Relaxed structures from a DFT study of a free-standing 1.9 nm thick (0001) film of VSi2 (P6222); 9 atomic layers

They can include metastable forms, forms that only their symmetry keeps from distorting, and reference structures, such as a clean host or a free molecule. Many lattices were held, and may come from another functional.

A film (18 Si and 9 V atoms), relaxed in PBEsol:
27
Lattice="4.5326 0 0 2.2663 3.9254 0 0 0 31.9" pbc="T T F"
Si 1.172 0.648 7.47
Si 5.627 3.277 7.47
V 3.399 1.963 7.602
Si 4.538 1.275 9.618
Si 2.261 2.65 9.618
V 2.266 0 9.652
Si 3.426 0.649 11.737
V 1.133 1.963 11.734
Si 3.373 3.276 11.737
Si 1.111 0.639 13.842
V 3.399 1.963 13.846
Si 5.688 3.286 13.842
V 2.266 0 15.95
Si 4.533 1.28 15.95
Si 2.266 2.646 15.95
Si 3.422 0.639 18.058
V 1.133 1.963 18.054
Si 3.377 3.286 18.058
Si 1.107 0.649 20.163
V 3.399 1.963 20.166
Si 5.692 3.276 20.163
V 2.266 0 22.248
Si 4.527 1.275 22.282
Si 2.272 2.65 22.282
V 1.133 1.963 24.298
Si 3.361 0.648 24.43
Si 3.438 3.277 24.43

A film (18 Si and 9 V atoms), relaxed in r2SCAN:
27
Lattice="4.5326 0 0 2.2663 3.9254 0 0 0 31.9" pbc="T T F"
Si 1.172 0.65 7.467
Si 5.627 3.275 7.467
V 3.399 1.963 7.596
Si 4.537 1.27 9.616
Si 2.262 2.656 9.616
V 2.266 0 9.652
Si 3.431 0.647 11.738
V 1.133 1.963 11.734
Si 3.368 3.278 11.738
Si 1.106 0.636 13.842
V 3.399 1.963 13.846
Si 5.693 3.289 13.842
V 2.266 0 15.95
Si 4.533 1.274 15.95
Si 2.266 2.651 15.95
Si 3.426 0.636 18.058
V 1.133 1.963 18.054
Si 3.372 3.289 18.058
Si 1.102 0.647 20.162
V 3.399 1.963 20.166
Si 5.697 3.278 20.162
V 2.266 0 22.248
Si 4.528 1.27 22.284
Si 2.27 2.656 22.284
V 1.133 1.963 24.304
Si 3.361 0.65 24.433
Si 3.438 3.275 24.433

A film (18 Si and 9 V atoms, net moment 4.6 μB), relaxed in r2SCAN:
27
Lattice="4.5326 0 0 2.2663 3.9254 0 0 0 31.9" pbc="T T F"
Si 1.166 0.645 7.462
V 3.399 1.963 7.542
Si 5.633 3.28 7.462
V 2.266 0 9.625
Si 4.54 1.275 9.608
Si 2.259 2.65 9.608
Si 3.429 0.642 11.727
V 1.133 1.963 11.727
Si 3.37 3.283 11.727
Si 1.108 0.637 13.841
V 3.399 1.963 13.836
Si 5.691 3.288 13.841
V 2.266 0 15.95
Si 4.533 1.278 15.95
Si 2.266 2.648 15.95
Si 3.425 0.637 18.059
V 1.133 1.963 18.064
Si 3.374 3.288 18.059
Si 1.104 0.642 20.173
V 3.399 1.963 20.173
Si 5.695 3.283 20.173
V 2.266 0 22.275
Si 4.526 1.275 22.292
Si 2.273 2.65 22.292
Si 3.367 0.645 24.438
V 1.133 1.963 24.358
Si 3.432 3.28 24.438
